First-principles data

According to r²SCAN+rVV10, the reaction Si-H* + CoCp2 → Si-Co(C5H5)* + CpH (ligand exchange on a hydrogen-ended surface) on Si(100) (2×1) surface with two H per dimer, one on each dimer atom (lateral cell area of 1.18 nm²) (remark: its electronic state is in doubt) has a Co-Si internuclear distance across the new bond in the optimized product structure of 2.29 Å.